Computed values

Compound  Case  Method  Remark  Result
the gas-phase abstraction AlH(CH3)2 + Cl → Al(CH3)2 + HCl  -  collision theory for hard spheres 5 Å across  not checked against measurements; no saddle was found, and the real rate may be far lower; one step's saddle wasn't found in DFT; the pair may be trapped as a complex  log10 of an upper bound on the rate constant in cm³ molecule⁻¹ s⁻¹ (100 °C, high-pressure limit) -9.3; log10 of an upper bound on the rate constant in cm³ molecule⁻¹ s⁻¹ (200 °C, high-pressure limit) -9.3; log10 of an upper bound on the rate constant in cm³ molecule⁻¹ s⁻¹ (300 °C, high-pressure limit) -9.2; log10 of an upper bound on the rate constant in cm³ molecule⁻¹ s⁻¹ (400 °C, high-pressure limit) -9.2
bimolecular gas-phase abstraction step SiCl3 + RuF5 → SiCl3F + RuF4  -  collision theory for hard spheres 5 Å across  not checked against measurements; no saddle was found, and the real rate may be far lower  log10 of an upper bound on the rate constant in cm³ molecule⁻¹ s⁻¹ (100 °C, high-pressure limit) -9.6; log10 of an upper bound on the rate constant in cm³ molecule⁻¹ s⁻¹ (200 °C, high-pressure limit) -9.6; log10 of an upper bound on the rate constant in cm³ molecule⁻¹ s⁻¹ (300 °C, high-pressure limit) -9.5; log10 of an upper bound on the rate constant in cm³ molecule⁻¹ s⁻¹ (400 °C, high-pressure limit) -9.5
gas-phase formation of MoHF4 and AlH2F from MoF5 and AlH3 via ligand exchange  -  collision theory for hard spheres 5 Å across  not checked against measurements; no saddle was found, and the real rate may be far lower; the pair may be trapped as a complex  log10 of an upper bound on the rate constant in cm³ molecule⁻¹ s⁻¹ (100 °C, high-pressure limit) -9.4; log10 of an upper bound on the rate constant in cm³ molecule⁻¹ s⁻¹ (200 °C, high-pressure limit) -9.3; log10 of an upper bound on the rate constant in cm³ molecule⁻¹ s⁻¹ (300 °C, high-pressure limit) -9.3; log10 of an upper bound on the rate constant in cm³ molecule⁻¹ s⁻¹ (400 °C, high-pressure limit) -9.2
the gas-phase protolysis Cu(acac)2 + CH3OH → Cu(CH3O)(acac) + Hacac  Hacac: acetylacetone (enol), acac: acetylacetonate  collision-limit rate theory on r²SCAN-D4//ωB97X-D3(BJ)  the same calculation in ωB97M-V missed its lab check on rates; no saddle was found, and the real rate may be far lower  log10 of an upper bound on the rate constant in cm³ molecule⁻¹ s⁻¹ (100 °C, high-pressure limit) -20.7; log10 of an upper bound on the rate constant in cm³ molecule⁻¹ s⁻¹ (200 °C, high-pressure limit) -17.8; log10 of an upper bound on the rate constant in cm³ molecule⁻¹ s⁻¹ (300 °C, high-pressure limit) -16.0; log10 of an upper bound on the rate constant in cm³ molecule⁻¹ s⁻¹ (400 °C, high-pressure limit) -14.6
the gas-phase ligand exchange Al(CH3)2Cl + AlH(CH3)2 → AlH(CH3)Cl + Al(CH3)3  -  collision-limit rate theory on r²SCAN-D4//ωB97X-D3(BJ)  not checked against measurements; no saddle was found, and the real rate may be far lower; the pair may be trapped as a complex  log10 of an upper bound on the rate constant in cm³ molecule⁻¹ s⁻¹ (100 °C, high-pressure limit) -10.4; log10 of an upper bound on the rate constant in cm³ molecule⁻¹ s⁻¹ (200 °C, high-pressure limit) -10.3; log10 of an upper bound on the rate constant in cm³ molecule⁻¹ s⁻¹ (300 °C, high-pressure limit) -10.1; log10 of an upper bound on the rate constant in cm³ molecule⁻¹ s⁻¹ (400 °C, high-pressure limit) -10.1
insertion WO2Cl2(g) + SiCl2(g) → WO2(SiCl3)Cl(g)  -  collision theory for hard spheres 5 Å across  not checked against measurements; no saddle was found, and the real rate may be far lower; may be far slower at low pressure  log10 of an upper bound on the rate constant in cm³ molecule⁻¹ s⁻¹ (100 °C, high-pressure limit) -9.6; log10 of an upper bound on the rate constant in cm³ molecule⁻¹ s⁻¹ (200 °C, high-pressure limit) -9.5; log10 of an upper bound on the rate constant in cm³ molecule⁻¹ s⁻¹ (300 °C, high-pressure limit) -9.5; log10 of an upper bound on the rate constant in cm³ molecule⁻¹ s⁻¹ (400 °C, high-pressure limit) -9.5
gas-phase formation of NbBr4Cl and AlBrCl2 from NbBr5 and AlCl3 via ligand exchange  -  collision-limit rate theory on ωB97M-V//ωB97X-D3(BJ)  not checked against measurements; no saddle was found, and the real rate may be far lower  log10 of an upper bound on the rate constant in cm³ molecule⁻¹ s⁻¹ (100 °C, high-pressure limit) -9.7; log10 of an upper bound on the rate constant in cm³ molecule⁻¹ s⁻¹ (200 °C, high-pressure limit) -9.7; log10 of an upper bound on the rate constant in cm³ molecule⁻¹ s⁻¹ (300 °C, high-pressure limit) -9.6; log10 of an upper bound on the rate constant in cm³ molecule⁻¹ s⁻¹ (400 °C, high-pressure limit) -9.6
protolytic elimination of HCl from CuCl + H2O2 to form Cu(OOH) in the gas phase  -  collision-limit rate theory on PW6B95-D3(BJ)//ωB97X-D3(BJ)  the same calculation in ωB97M-V missed its lab check on rates; no saddle was found, and the real rate may be far lower  log10 of an upper bound on the rate constant in cm³ molecule⁻¹ s⁻¹ (100 °C, high-pressure limit) -25.1; log10 of an upper bound on the rate constant in cm³ molecule⁻¹ s⁻¹ (200 °C, high-pressure limit) -21.6; log10 of an upper bound on the rate constant in cm³ molecule⁻¹ s⁻¹ (300 °C, high-pressure limit) -19.4; log10 of an upper bound on the rate constant in cm³ molecule⁻¹ s⁻¹ (400 °C, high-pressure limit) -17.7
gas-phase reaction of ScCl3 with (CH3)2NNH2 to form Sc(CH3N(CH3)NH)Cl2 by proton transfer and HCl elimination  -  collision-limit rate theory on r²SCAN-D4//ωB97X-D3(BJ)  the same calculation in ωB97M-V missed its lab check on rates; no saddle was found, and the real rate may be far lower; the pair may be trapped as a complex  log10 of an upper bound on the rate constant in cm³ molecule⁻¹ s⁻¹ (100 °C, high-pressure limit) -12.6; log10 of an upper bound on the rate constant in cm³ molecule⁻¹ s⁻¹ (200 °C, high-pressure limit) -12.2; log10 of an upper bound on the rate constant in cm³ molecule⁻¹ s⁻¹ (300 °C, high-pressure limit) -11.8; log10 of an upper bound on the rate constant in cm³ molecule⁻¹ s⁻¹ (400 °C, high-pressure limit) -11.6
gas-phase oxidative addition Ir(EtCp) + CH3CH2I → Ir(C2H5)(EtCp)I  -  collision theory for hard spheres 5 Å across  not checked against measurements; no saddle was found, and the real rate may be far lower; needs a change of spin, so may be far slower; may be far slower at low pressure; backside and radical paths weren't searched  log10 of an upper bound on the rate constant in cm³ molecule⁻¹ s⁻¹ (100 °C, singlet path, high-pressure limit) -9.7; log10 of an upper bound on the rate constant in cm³ molecule⁻¹ s⁻¹ (200 °C, singlet path, high-pressure limit) -9.6; log10 of an upper bound on the rate constant in cm³ molecule⁻¹ s⁻¹ (300 °C, singlet path, high-pressure limit) -9.6; log10 of an upper bound on the rate constant in cm³ molecule⁻¹ s⁻¹ (400 °C, singlet path, high-pressure limit) -9.5
gas-phase oxidative addition Ir(MeCp) + CH3CH2I → Ir(C2H5)(MeCp)I  -  collision theory for hard spheres 5 Å across  not checked against measurements; no saddle was found, and the real rate may be far lower; needs a change of spin, so may be far slower; may be far slower at low pressure; backside and radical paths weren't searched  log10 of an upper bound on the rate constant in cm³ molecule⁻¹ s⁻¹ (100 °C, singlet path, high-pressure limit) -9.7; log10 of an upper bound on the rate constant in cm³ molecule⁻¹ s⁻¹ (200 °C, singlet path, high-pressure limit) -9.6; log10 of an upper bound on the rate constant in cm³ molecule⁻¹ s⁻¹ (300 °C, singlet path, high-pressure limit) -9.6; log10 of an upper bound on the rate constant in cm³ molecule⁻¹ s⁻¹ (400 °C, singlet path, high-pressure limit) -9.5
gas-phase formation of CoHCl and BH2Cl from CoCl2 and BH3 via ligand exchange  -  collision-limit rate theory on PW6B95-D3(BJ)//ωB97X-D3(BJ)  not checked against measurements; no saddle was found, and the real rate may be far lower  log10 of an upper bound on the rate constant in cm³ molecule⁻¹ s⁻¹ (100 °C, high-pressure limit) -16.1; log10 of an upper bound on the rate constant in cm³ molecule⁻¹ s⁻¹ (200 °C, high-pressure limit) -14.3; log10 of an upper bound on the rate constant in cm³ molecule⁻¹ s⁻¹ (300 °C, high-pressure limit) -13.2; log10 of an upper bound on the rate constant in cm³ molecule⁻¹ s⁻¹ (400 °C, high-pressure limit) -12.3
gas-phase metathesis [CoCl2(tmeda)] + AlH3 → [CoHCl(tmeda)] + AlH2Cl  tmeda: tetramethylethylenediamine  collision-limit rate theory on r²SCAN-D4//ωB97X-D3(BJ)  not checked against measurements; no saddle was found, and the real rate may be far lower; the pair may be trapped as a complex  log10 of an upper bound on the rate constant in cm³ molecule⁻¹ s⁻¹ (100 °C, high-pressure limit) -10.0; log10 of an upper bound on the rate constant in cm³ molecule⁻¹ s⁻¹ (200 °C, high-pressure limit) -9.7; log10 of an upper bound on the rate constant in cm³ molecule⁻¹ s⁻¹ (300 °C, high-pressure limit) -9.5; log10 of an upper bound on the rate constant in cm³ molecule⁻¹ s⁻¹ (400 °C, high-pressure limit) -9.4
insertion Ga(CH3)3(g) + SiCl2(g) → Ga(SiCl2CH3)(CH3)2(g)  -  collision theory for hard spheres 5 Å across  not checked against measurements; no saddle was found, and the real rate may be far lower; may be far slower at low pressure  log10 of an upper bound on the rate constant in cm³ molecule⁻¹ s⁻¹ (100 °C, high-pressure limit) -9.5; log10 of an upper bound on the rate constant in cm³ molecule⁻¹ s⁻¹ (200 °C, high-pressure limit) -9.5; log10 of an upper bound on the rate constant in cm³ molecule⁻¹ s⁻¹ (300 °C, high-pressure limit) -9.4; log10 of an upper bound on the rate constant in cm³ molecule⁻¹ s⁻¹ (400 °C, high-pressure limit) -9.4
gas-phase ligand exchange Al(CH3CH(CH3)O)(CH3)2 + Zn(C2H5)2 → Al(C2H5)(CH3)2 + Zn(CH3CH(CH3)O)(C2H5)  -  collision-limit rate theory on PW6B95-D3(BJ)//ωB97X-D3(BJ)  not checked against measurements; no saddle was found, and the real rate may be far lower  log10 of an upper bound on the rate constant in cm³ molecule⁻¹ s⁻¹ (100 °C, high-pressure limit) -20.2; log10 of an upper bound on the rate constant in cm³ molecule⁻¹ s⁻¹ (200 °C, high-pressure limit) -17.8; log10 of an upper bound on the rate constant in cm³ molecule⁻¹ s⁻¹ (300 °C, high-pressure limit) -16.3; log10 of an upper bound on the rate constant in cm³ molecule⁻¹ s⁻¹ (400 °C, high-pressure limit) -15.2
gas-phase formation of NbBr4Cl and Al(CH3)2Br from NbBr5 and Al(CH3)2Cl via ligand exchange  -  collision-limit rate theory on ωB97M-V//ωB97X-D3(BJ)  not checked against measurements; no saddle was found, and the real rate may be far lower  log10 of an upper bound on the rate constant in cm³ molecule⁻¹ s⁻¹ (100 °C, high-pressure limit) -9.8; log10 of an upper bound on the rate constant in cm³ molecule⁻¹ s⁻¹ (200 °C, high-pressure limit) -9.7; log10 of an upper bound on the rate constant in cm³ molecule⁻¹ s⁻¹ (300 °C, high-pressure limit) -9.7; log10 of an upper bound on the rate constant in cm³ molecule⁻¹ s⁻¹ (400 °C, high-pressure limit) -9.6
gas-phase formation of GaClF2 and Al(CH3)2F from GaF3 and Al(CH3)2Cl via ligand exchange  -  collision theory for hard spheres 5 Å across  not checked against measurements; no saddle was found, and the real rate may be far lower; the pair may be trapped as a complex  log10 of an upper bound on the rate constant in cm³ molecule⁻¹ s⁻¹ (100 °C, high-pressure limit) -9.5; log10 of an upper bound on the rate constant in cm³ molecule⁻¹ s⁻¹ (200 °C, high-pressure limit) -9.5; log10 of an upper bound on the rate constant in cm³ molecule⁻¹ s⁻¹ (300 °C, high-pressure limit) -9.4; log10 of an upper bound on the rate constant in cm³ molecule⁻¹ s⁻¹ (400 °C, high-pressure limit) -9.4
the gas-phase ligand exchange Al(CH3)2Cl + SiH3N(CH3)2 → Al(N(CH3)2)(CH3)2 + SiH3Cl  -  collision-limit rate theory on PW6B95-D3(BJ)//ωB97X-D3(BJ)  not checked against measurements; no saddle was found, and the real rate may be far lower  log10 of an upper bound on the rate constant in cm³ molecule⁻¹ s⁻¹ (100 °C, high-pressure limit) -15.4; log10 of an upper bound on the rate constant in cm³ molecule⁻¹ s⁻¹ (200 °C, high-pressure limit) -14.4; log10 of an upper bound on the rate constant in cm³ molecule⁻¹ s⁻¹ (300 °C, high-pressure limit) -13.7; log10 of an upper bound on the rate constant in cm³ molecule⁻¹ s⁻¹ (400 °C, high-pressure limit) -13.2
gas-phase formation of TiHCl3 and AlH2Cl from TiCl4 and AlH3 via ligand exchange  -  collision-limit rate theory on ωB97M-V//ωB97X-D3(BJ)  not checked against measurements; no saddle was found, and the real rate may be far lower  log10 of an upper bound on the rate constant in cm³ molecule⁻¹ s⁻¹ (100 °C, high-pressure limit) -9.4; log10 of an upper bound on the rate constant in cm³ molecule⁻¹ s⁻¹ (200 °C, high-pressure limit) -9.3; log10 of an upper bound on the rate constant in cm³ molecule⁻¹ s⁻¹ (300 °C, high-pressure limit) -9.3; log10 of an upper bound on the rate constant in cm³ molecule⁻¹ s⁻¹ (400 °C, high-pressure limit) -9.2
gas-phase formation of NbCl4I and AlClI2 from NbCl5 and AlI3 via ligand exchange  -  collision-limit rate theory on ωB97M-V//ωB97X-D3(BJ)  not checked against measurements; no saddle was found, and the real rate may be far lower  log10 of an upper bound on the rate constant in cm³ molecule⁻¹ s⁻¹ (100 °C, high-pressure limit) -9.8; log10 of an upper bound on the rate constant in cm³ molecule⁻¹ s⁻¹ (200 °C, high-pressure limit) -9.7; log10 of an upper bound on the rate constant in cm³ molecule⁻¹ s⁻¹ (300 °C, high-pressure limit) -9.7; log10 of an upper bound on the rate constant in cm³ molecule⁻¹ s⁻¹ (400 °C, high-pressure limit) -9.7
gas-phase formation of TaHF4 and BH2F from TaF5 and BH3 via ligand exchange  -  collision-limit rate theory on PBE0-D3(BJ)//ωB97X-D3(BJ)  not checked against measurements; no saddle was found, and the real rate may be far lower  log10 of an upper bound on the rate constant in cm³ molecule⁻¹ s⁻¹ (100 °C, high-pressure limit) -10.7; log10 of an upper bound on the rate constant in cm³ molecule⁻¹ s⁻¹ (200 °C, high-pressure limit) -10.2; log10 of an upper bound on the rate constant in cm³ molecule⁻¹ s⁻¹ (300 °C, high-pressure limit) -9.8; log10 of an upper bound on the rate constant in cm³ molecule⁻¹ s⁻¹ (400 °C, high-pressure limit) -9.6
gas-phase formation of HfHCl3 and BH2Cl from HfCl4 and BH3 via ligand exchange  -  collision-limit rate theory on ωB97M-V//ωB97X-D3(BJ)  not checked against measurements; no saddle was found, and the real rate may be far lower  log10 of an upper bound on the rate constant in cm³ molecule⁻¹ s⁻¹ (100 °C, high-pressure limit) -21.4; log10 of an upper bound on the rate constant in cm³ molecule⁻¹ s⁻¹ (200 °C, high-pressure limit) -18.5; log10 of an upper bound on the rate constant in cm³ molecule⁻¹ s⁻¹ (300 °C, high-pressure limit) -16.6; log10 of an upper bound on the rate constant in cm³ molecule⁻¹ s⁻¹ (400 °C, high-pressure limit) -15.3
protolytic elimination of HCl from CoCl2 + N2H4 to form Co(NH2NH)Cl in the gas phase  -  collision-limit rate theory on PW6B95-D3(BJ)//ωB97X-D3(BJ)  the same calculation in ωB97M-V missed its lab check on rates; no saddle was found, and the real rate may be far lower; the pair may be trapped as a complex  log10 of an upper bound on the rate constant in cm³ molecule⁻¹ s⁻¹ (100 °C, high-pressure limit) -18.3; log10 of an upper bound on the rate constant in cm³ molecule⁻¹ s⁻¹ (200 °C, high-pressure limit) -16.2; log10 of an upper bound on the rate constant in cm³ molecule⁻¹ s⁻¹ (300 °C, high-pressure limit) -14.8; log10 of an upper bound on the rate constant in cm³ molecule⁻¹ s⁻¹ (400 °C, high-pressure limit) -13.9
gas-phase reaction of Al(CH3)2Cl with (CH3)2NNH2 to form Al(CH3N(CH3)NH)(CH3)2 by proton transfer and HCl elimination  -  collision-limit rate theory on ωB97M-V//ωB97X-D3(BJ)  this method missed its lab check on rates; no saddle was found, and the real rate may be far lower; the pair may be trapped as a complex  log10 of an upper bound on the rate constant in cm³ molecule⁻¹ s⁻¹ (100 °C, high-pressure limit) -20.3; log10 of an upper bound on the rate constant in cm³ molecule⁻¹ s⁻¹ (200 °C, high-pressure limit) -18.3; log10 of an upper bound on the rate constant in cm³ molecule⁻¹ s⁻¹ (300 °C, high-pressure limit) -17.0; log10 of an upper bound on the rate constant in cm³ molecule⁻¹ s⁻¹ (400 °C, high-pressure limit) -16.0
the gas-phase ligand exchange RhCl(CO)2 + SiH3N(CH3)2 → Rh(N(CH3)2)(CO)2 + SiH3Cl  -  collision-limit rate theory on ωB97M-V//ωB97X-D3(BJ)  not checked against measurements; no saddle was found, and the real rate may be far lower; the pair may be trapped as a complex  log10 of an upper bound on the rate constant in cm³ molecule⁻¹ s⁻¹ (100 °C, high-pressure limit) -15.4; log10 of an upper bound on the rate constant in cm³ molecule⁻¹ s⁻¹ (200 °C, high-pressure limit) -14.4; log10 of an upper bound on the rate constant in cm³ molecule⁻¹ s⁻¹ (300 °C, high-pressure limit) -13.7; log10 of an upper bound on the rate constant in cm³ molecule⁻¹ s⁻¹ (400 °C, high-pressure limit) -13.2
gas-phase metathesis [NiCl2(tmeda)] + AlH(CH3)2 → [NiHCl(tmeda)] + Al(CH3)2Cl  tmeda: tetramethylethylenediamine  collision-limit rate theory on ωB97M-V//ωB97X-D3(BJ)  not checked against measurements; no saddle was found, and the real rate may be far lower; a ground state's spin is unsure  log10 of an upper bound on the rate constant in cm³ molecule⁻¹ s⁻¹ (100 °C, high-pressure limit) -9.5; log10 of an upper bound on the rate constant in cm³ molecule⁻¹ s⁻¹ (200 °C, high-pressure limit) -9.5; log10 of an upper bound on the rate constant in cm³ molecule⁻¹ s⁻¹ (300 °C, high-pressure limit) -9.5; log10 of an upper bound on the rate constant in cm³ molecule⁻¹ s⁻¹ (400 °C, high-pressure limit) -9.4
the gas-phase abstraction VOCl3 + SiH3 → VOCl2 + SiH3Cl  -  collision theory for hard spheres 5 Å across  not checked against measurements; no saddle was found, and the real rate may be far lower; one step's saddle wasn't found in DFT  log10 of an upper bound on the rate constant in cm³ molecule⁻¹ s⁻¹ (100 °C, high-pressure limit) -9.4; log10 of an upper bound on the rate constant in cm³ molecule⁻¹ s⁻¹ (200 °C, high-pressure limit) -9.3; log10 of an upper bound on the rate constant in cm³ molecule⁻¹ s⁻¹ (300 °C, high-pressure limit) -9.3; log10 of an upper bound on the rate constant in cm³ molecule⁻¹ s⁻¹ (400 °C, high-pressure limit) -9.2
bimolecular gas-phase abstraction step SiCl3 + MoF6 → SiCl3F + MoF5  -  collision theory for hard spheres 5 Å across  not checked against measurements; no saddle was found, and the real rate may be far lower  log10 of an upper bound on the rate constant in cm³ molecule⁻¹ s⁻¹ (100 °C, high-pressure limit) -9.6; log10 of an upper bound on the rate constant in cm³ molecule⁻¹ s⁻¹ (200 °C, high-pressure limit) -9.6; log10 of an upper bound on the rate constant in cm³ molecule⁻¹ s⁻¹ (300 °C, high-pressure limit) -9.5; log10 of an upper bound on the rate constant in cm³ molecule⁻¹ s⁻¹ (400 °C, high-pressure limit) -9.5
gas-phase formation of MoH(O)2Cl and BH2Cl from MoO2Cl2 and BH3 via ligand exchange  -  collision-limit rate theory on PBE0-D3(BJ)//ωB97X-D3(BJ)  not checked against measurements; no saddle was found, and the real rate may be far lower; a second search found a slower path, over a saddle  log10 of an upper bound on the rate constant in cm³ molecule⁻¹ s⁻¹ (100 °C, high-pressure limit) -12.2; log10 of an upper bound on the rate constant in cm³ molecule⁻¹ s⁻¹ (200 °C, high-pressure limit) -11.3; log10 of an upper bound on the rate constant in cm³ molecule⁻¹ s⁻¹ (300 °C, high-pressure limit) -10.7; log10 of an upper bound on the rate constant in cm³ molecule⁻¹ s⁻¹ (400 °C, high-pressure limit) -10.3
gas-phase formation of WOClF3 and AlCl2F from WOF4 and AlCl3 via ligand exchange  -  collision-limit rate theory on ωB97M-V//ωB97X-D3(BJ)  not checked against measurements; no saddle was found, and the real rate may be far lower  log10 of an upper bound on the rate constant in cm³ molecule⁻¹ s⁻¹ (100 °C, high-pressure limit) -9.7; log10 of an upper bound on the rate constant in cm³ molecule⁻¹ s⁻¹ (200 °C, high-pressure limit) -9.7; log10 of an upper bound on the rate constant in cm³ molecule⁻¹ s⁻¹ (300 °C, high-pressure limit) -9.6; log10 of an upper bound on the rate constant in cm³ molecule⁻¹ s⁻¹ (400 °C, high-pressure limit) -9.6
bimolecular gas-phase abstraction step SiCl3 + WCl5 → SiCl4 + WCl4  -  collision theory for hard spheres 5 Å across  not checked against measurements; no saddle was found, and the real rate may be far lower  log10 of an upper bound on the rate constant in cm³ molecule⁻¹ s⁻¹ (100 °C, high-pressure limit) -9.7; log10 of an upper bound on the rate constant in cm³ molecule⁻¹ s⁻¹ (200 °C, high-pressure limit) -9.6; log10 of an upper bound on the rate constant in cm³ molecule⁻¹ s⁻¹ (300 °C, high-pressure limit) -9.6; log10 of an upper bound on the rate constant in cm³ molecule⁻¹ s⁻¹ (400 °C, high-pressure limit) -9.5
gas-phase formation of TiHI3 and BH2I from TiI4 and BH3 via ligand exchange  -  collision-limit rate theory on r²SCAN-D4//ωB97X-D3(BJ)  not checked against measurements; no saddle was found, and the real rate may be far lower  log10 of an upper bound on the rate constant in cm³ molecule⁻¹ s⁻¹ (100 °C, high-pressure limit) -21.9; log10 of an upper bound on the rate constant in cm³ molecule⁻¹ s⁻¹ (200 °C, high-pressure limit) -18.7; log10 of an upper bound on the rate constant in cm³ molecule⁻¹ s⁻¹ (300 °C, high-pressure limit) -16.6; log10 of an upper bound on the rate constant in cm³ molecule⁻¹ s⁻¹ (400 °C, high-pressure limit) -15.1